First-principles data

transition-state theory on optB88-vdW//r2SCAN+rVV10 run on TiN(111), with a full layer of F in the places of the next N, reaction F* + HfCp(NMe2)3 → NMe2* + Hf(C5H5)F(NMe2)2 (HfCp(NMe2)3 = (cyclopentadienyl)tris(dimethylamido)hafnium), 0.93 nm² cell, gas at 10 Pa (remark: r2SCAN+rVV10 missed its lab check on sticking probabilities; a lower path may exist; a structure isn't fully relaxed; crowded by its periodic images) finished: Arrhenius E_a of the reaction from the adsorbed state at 250 °C = 2.57 eV, log10 of the rate constant from the adsorbed state in s⁻¹ at 250 °C = -15.5, log10 of the reverse rate constant in s⁻¹ at 250 °C = -9.0, log10 of the reaction probability per surface collision at 250 °C = -26.4
transition-state theory on r2SCAN+rVV10 run on bare Ru(10-10) surface, reaction HfCl4 → HfCl4* (between the inhibitors) at a full inhibitor layer of (dimethylamino)trimethylsilane (bound by SiMe3(NMe2) → SiC5H14N* + ½ H2; 2.2 per nm²), 0.92 nm² supercell, gas pressure 10 Pa (remark: not checked against measurements; from a constrained structure, not a true saddle; r2SCAN+rVV10's magnetism here may be an artefact; the top may be a constrained point on the way into the layer; with estimated vibrations) finished: Arrhenius E_a of the reaction from the adsorbed state at 250 °C = 0.48 eV, log10 of the frequency factor for reaction of the adsorbed molecule in s⁻¹ at 250 °C = 13.5, log10 of the rate constant from the adsorbed state in s⁻¹ at 250 °C = 8.9, log10 of the reverse rate constant in s⁻¹ at 250 °C = -5.7, log10 of the reaction probability per surface collision at 250 °C = -0.7
transition-state theory on r2SCAN+rVV10 run on bare W(110) surface, reaction MoOCl4 → MoOCl3* + Cl* at a full inhibitor layer of aniline (bound by aniline → C6H6N* + ½ H2; 2.7 per nm²), 1.48 nm² supercell, gas pressure 10 Pa (remark: not checked against measurements; with estimated vibrations) finished: Arrhenius E_a of the reaction from the adsorbed state at 400 °C = 2.86 eV, log10 of the frequency factor for reaction of the adsorbed molecule in s⁻¹ at 400 °C = 13.2, log10 of the rate constant from the adsorbed state in s⁻¹ at 400 °C = -8.2, log10 of the reverse rate constant in s⁻¹ at 400 °C = -11.3, log10 of the reaction probability per surface collision at 400 °C = -1.0
transition-state theory on ωB97M-V//r2SCAN+rVV10 run on amorphous HfO2 surface with an OH density of 6.7 nm⁻², reaction O-H* + HfCpCl3 → O-Hf(C5H5)Cl2* + HCl (HfCpCl3 = trichloro(cyclopentadienyl)hafnium) at a full inhibitor layer of (dimethylamino)trimethylsilane (bound by SiMe3(NMe2) + H* → SiC3H9* + C2H7N; 2.5 per nm²), 1.19 nm² supercell, gas pressure 10 Pa (remark: not checked against measurements; from a constrained structure, not a true saddle; one patch of a glass that a learned potential made; with estimated vibrations) finished: Arrhenius E_a of the reaction from the adsorbed state at 250 °C = 1.34 eV, log10 of the reaction probability per surface collision at 250 °C = -12.2
transition-state theory on r2SCAN+rVV10 run on a-Al2O3 (F coverage: 7.2 nm⁻²), reaction F* + HfCl4 → Cl* + HfFCl3 at a full inhibitor layer of aniline (bound by aniline → aniline*; 0.9 per nm²), 1.11 nm² supercell, gas pressure 10 Pa (remark: not checked against measurements; one patch of a glass that a learned potential made; the slab has a lower form; with estimated vibrations) finished: Arrhenius E_a of the reaction from the adsorbed state at 250 °C = 0.27 eV, log10 of the frequency factor for reaction of the adsorbed molecule in s⁻¹ at 250 °C = 13.1, log10 of the rate constant from the adsorbed state in s⁻¹ at 250 °C = 10.5, log10 of the reaction probability per surface collision at 250 °C = -0.1
transition-state theory on r2SCAN+rVV10 run on wurtzite CoO(0001) with 5.7 bridging OH per nm² (a model of cobalt's native oxide), reaction O-H* + Mo(NtBu)2(NMe2)2 → O-Mo(NtBu)2(NMe2)* + HNMe2 (Mo(NtBu)2(NMe2)2 = bis(tert-butylimido)bis(dimethylamido)molybdenum), 1.40 nm² cell, gas at 10 Pa (remark: this method missed its lab check on sticking probabilities) finished: Arrhenius E_a of the reaction from the adsorbed state at 250 °C = 0.26 eV, log10 of the frequency factor for reaction of the adsorbed molecule in s⁻¹ at 250 °C = 12.9, log10 of the rate constant from the adsorbed state in s⁻¹ at 250 °C = 10.5, log10 of the reverse rate constant in s⁻¹ at 250 °C = 5.1, log10 of the reaction probability per surface collision at 250 °C = 0.0
transition-state theory on optB88-vdW//r2SCAN+rVV10 run on methylated amorphous SiO2 (a model of SiOCH), with 2.8 Si-CH3 and 1.4 OH per nm², carrying the product of O-H* + MoCp2H2 → O-MoH2(C5H5)* + CpH, reaction MoH2(C5H5)* + H2 → MoH3* + CpH, 1.45 nm² cell, gas at 10 Pa (remark: not checked against measurements; a higher saddle may lie on the way; an unconfirmed saddle; one patch of a glass that a learned potential made; the slab may have a lower form) finished: Arrhenius E_a of the reaction from the adsorbed state at 250 °C = 0.80 eV, log10 of the rate constant from the adsorbed state in s⁻¹ at 250 °C = 4.8, log10 of the reaction probability per surface collision at 250 °C = -28.0
transition-state theory on r2SCAN+rVV10 run on bare Cu(111), reaction C5H7N2* + H2 → IMe + H* at a full inhibitor layer of 1,3-dimethylimidazol-2-ylidene (bound by IMe → C5H7N2* + ½ H2; 3.4 per nm²), 1.48 nm² cell, gas at 10 Pa (remark: this method missed its lab check on layers' densities and losses; a higher saddle may lie on the way) finished: Arrhenius E_a of the reaction from the adsorbed state at 250 °C = 0.66 eV, log10 of the frequency factor for reaction of the adsorbed molecule in s⁻¹ at 250 °C = 10.4, log10 of the rate constant from the adsorbed state in s⁻¹ at 250 °C = 4.0, log10 of the reverse rate constant in s⁻¹ at 250 °C = 0.5, log10 of the reaction probability per surface collision at 250 °C = -8.6
transition-state theory on HSE06-D3(BJ)//r2SCAN+rVV10 run on Ge(100)-(2×1) with H-Ge-Ge-H surface dimers (one H per dimer atom), reaction Ge-H* + B2H6 → Ge-B2H5* + H2, 1.28 nm² supercell, gas pressure 10 Pa (remark: r2SCAN+rVV10 missed its lab check on sticking probabilities; a higher saddle may lie on the way; other bonds change too; the saddle may be that of another motion) finished: Arrhenius E_a of the reaction from the adsorbed state at 250 °C = 1.24 eV, log10 of the rate constant from the adsorbed state in s⁻¹ at 250 °C = -0.2, log10 of the reverse rate constant in s⁻¹ at 250 °C = -1.5, log10 of the reaction probability per surface collision at 250 °C = -12.9
transition-state theory on r2SCAN+rVV10 run on pristine (110) surface of NiAl, reaction Hf(OtBu)4 → C16H35HfO4* + H* (by C-H scission; Hf(OtBu)4 = tetrakis(tert-butoxo)hafnium), 0.92 nm² supercell, gas pressure 10 Pa (remark: this method missed its lab check on sticking probabilities; crowded by its periodic images) finished: Arrhenius E_a of the reaction from the adsorbed state at 250 °C = 0.74 eV, log10 of the frequency factor for reaction of the adsorbed molecule in s⁻¹ at 250 °C = 12.7, log10 of the rate constant from the adsorbed state in s⁻¹ at 250 °C = 5.6, log10 of the reverse rate constant in s⁻¹ at 250 °C = 10.6, log10 of the reaction probability per surface collision at 250 °C = -0.7
transition-state theory on optB88-vdW//r2SCAN+rVV10 run on bare Mo(110) surface, reaction Mo(CO)6 → Mo(CO)6* (between the inhibitors) at a full inhibitor layer of C6H6 (bound by C6H6 → C6H5* + ½ H2; 2.6 per nm²), 1.54 nm² supercell, gas pressure 10 Pa (remark: not checked against measurements; from a constrained structure, not a true saddle; the inhibitors move aside, over an unknown barrier; the top is only an upper limit; the top may be a constrained point on the way into the layer; with estimated vibrations) finished: Arrhenius E_a of the reaction from the adsorbed state at 250 °C = 0.54 eV, log10 of the rate constant from the adsorbed state in s⁻¹ at 250 °C = 4.1, log10 of the reverse rate constant in s⁻¹ at 250 °C = -11.4, log10 of the reaction probability per surface collision at 250 °C = -7.4
transition-state theory on optB88-vdW//r2SCAN+rVV10 run on bare Pt(111) surface, reaction MoO2Cl2 → MoO2Cl* + Cl* at a full inhibitor layer of acetic acid (bound by AcOH → C2H3O2* + ½ H2; 7.2 per nm²), less one molecule per cell,, 1.67 nm² supercell, gas pressure 10 Pa (remark: not checked against measurements; an inhibitor lifts off the surface, over an unknown barrier; from a constrained structure, not a true saddle; includes a rearrangement of the surface; the inhibitors move aside, over an unknown barrier; the top may be a constrained point on the way into the layer; with estimated vibrations) finished: Arrhenius E_a of the reaction from the adsorbed state at 400 °C = 0.23 eV, log10 of the rate constant from the adsorbed state in s⁻¹ at 400 °C = 10.9, log10 of the reverse rate constant in s⁻¹ at 400 °C = 11.6, log10 of the forward turnover frequency in s⁻¹ at 400 °C, neglecting the reverse reaction = 3.5
transition-state theory on r2SCAN+rVV10 run on bare Co(0001) surface, reaction C2H3O2* + H2O → AcOH + OH* at a full inhibitor layer of acetic acid (bound by AcOH → C2H3O2* + ½ H2; 6.8 per nm²), 1.47 nm² supercell, gas pressure 10 Pa (remark: this method missed its lab check on layers' densities and losses; an upper limit; from a constrained structure, not a true saddle; with estimated vibrations) finished: Arrhenius E_a of the reaction from the adsorbed state at 250 °C = 0.67 eV, log10 of the frequency factor for reaction of the adsorbed molecule in s⁻¹ at 250 °C = 15.2, log10 of the rate constant from the adsorbed state in s⁻¹ at 250 °C = 8.7, log10 of the reaction probability per surface collision at 250 °C = -2.7
transition-state theory on HSE06-D3(BJ)//r2SCAN+rVV10 run on Si(100)-(2×1) with H-Si-Si-H surface dimers (one H per dimer atom), reaction Si-H* + Hf(OiPr)4 → Si-OiPr* + HfH(OiPr)3 (Hf(OiPr)4 = tetraisopropoxohafnium), 2.36 nm² supercell, gas pressure 10 Pa (remark: r2SCAN+rVV10 missed its lab check on sticking probabilities) finished: Arrhenius E_a of the reaction from the adsorbed state at 250 °C = 1.00 eV, log10 of the rate constant from the adsorbed state in s⁻¹ at 250 °C = 2.2, log10 of the reverse rate constant in s⁻¹ at 250 °C = 6.0, log10 of the reaction probability per surface collision at 250 °C = -9.1